First-principles data

1. tetragonal Mo3Ta4 [I4/mmm], under uniaxial strain of -2% in the [100] direction: PBEsol calculated bandgap 0.0 eV
2. hexagonal BaCo2Ge [P63/mmc], at a pressure of 6 GPa: LDA (remark: doubtful) magnetic moment per atom 0.2 Bohr magnetons per atom
3. tetragonal AgAl2LiSe4 [I-4], same cell size and shape as LiAgGa2Se4: PBEsol G_Hill 18.10 GPa, modulus of elasticity (Hill average) 48.13 GPa, elastic stiffness coefficient c11 63.88 GPa, elastic stiffness coefficient c12 37.13 GPa, elastic stiffness coefficient c13 40.45 GPa
4. orthorhombic Au2GaMg2 [Immm]: r2SCAN V/N 19 A^3/atom
5. triclinic C22H18O2 [P-1]: PBEsol+D3(BJ) (remark: doubtful) electron band mass 9.15 m₀
6. cubic MoRu2Zn [Fm-3m]: vdW-DF3-opt1 bulk modulus K 266 GPa
7. RbYbBr3 [Pm-3m]: MACE-MPA-0 (machine-learned potential) aggregate compressional wave velocity V_P 2.908 km s⁻¹, aggregate shear-wave velocity V_S 1.617 km s⁻¹, Debye temperature Θ_D from the average sound velocity 160.3 K
8. orthorhombic ordered Cu2Zn0.5Cd0.5AlTe4 [Amm2]: vdW-DF2 density of electronic states g(E) within roughly 0.4 eV on either side of the Fermi level 0.471 states/eV per atom
9. tetragonal Si10TaTi2V2 [I4/mmm]: PBEsol V/N 13 A^3/atom
10. tetragonal CuNpOSb [P4/nmm]: PBEsol ΔH_f -1.2 eV atom⁻¹
11. orthorhombic FeNV3 [Cmcm]: LDA density of electronic states g(E) within roughly 0.2 eV on either side of the Fermi level 1.033 states/eV per atom
12. monoclinic Al16CuRhRu6 [C2/m], (001)-plane biaxial strain: +3%, cell clamped out of plane: r2SCAN mean nearest-neighbor separation 2.603 Å, shortest Cu nearest-neighbour distance 2.598 Å, maximum distance from Cu to its first-shell neighbors 3.259 Å
13. trigonal Pt2SSe5Zr [P3m1]: r2SCAN+D3(BJ) V/N 22 A^3/atom
14. tetragonal CrO6W [P4/nmm], at a pressure of 15 GPa: PBEsol (remark: doubtful: the cell isn't fully relaxed) V/N 12 A^3/atom
15. monoclinic BiO6Pb2Ta [C2/m], -3% biaxial strain parallel to (100): MACE-MPA-0 (machine-learned potential) V/N 15 A^3/atom
16. monoclinic ordered Hf0.5Zr0.5I2Cl [C2], -2% biaxial strain parallel to (001): HSE06+D3(BJ) (remark: doubtful) calculated smallest direct gap 0.710 eV